DFT results

FeW<sub>7</sub>B<sub>4</sub> in Imma, dopant pair: middle; HSE06; density of states within about 0.4 eV of the Fermi level: 0.356 states/eV per atom; spin polarisation near the Fermi level: -5.94 %; net spin moment of the cell: 5.211 μB; largest spin moment on one atom: 3.029 μB
CaPdPtGe<sub>2</sub> in Cmme, In incorporated on the Ge sublattice (InGe) (5-fold site), substituted fraction x = 1/12; SOGGA11; density of states within about 0.4 eV of the Fermi level: 0.461 states/eV per atom
BaSi<sub>2</sub> in P6/mmm, Zn incorporated on the Si sublattice (ZnSi), substituted fraction x = 1/24; HSE06; density of states within about 0.4 eV of the Fermi level: 0.367 states/eV per atom
HfZr<sub>3</sub>Ir<sub>4</sub>Sb<sub>4</sub> in P-42m; PBEsol; density of states within about 0.4 eV of the Fermi level: 0.321 states/eV per atom; shear modulus (Hill average): 63.62 GPa; Young's modulus (Hill average): 167.5 GPa; elastic constant C11: 248.8 GPa; elastic constant C12: 106.2 GPa; elastic constant C13: 105.3 GPa
B2 RhAl; r2SCAN; density of states within about 0.4 eV of the Fermi level: 0.307 states/eV per atom
SrMg<sub>4</sub>La<sub>5</sub> in P4/mmm, neutral antisite Mg on the La sublattice (MgLa) (13-fold site), periodic cell with 40 atoms; r2SCAN; density of states within about 0.4 eV of the Fermi level: 1.099 states/eV per atom
TiMoAlN in P63mc, V substituting for Mo, 1 in 8; HSEsol; density of states within about 0.4 eV of the Fermi level: 0.412 states/eV per atom
Ge2Si5C5Sn2 in R3m, neutral Ge-on-Sn antisite (site 1 of 2), 42-atom cell; LDA; density of states within about 0.4 eV of the Fermi level: 0.128 states/eV per atom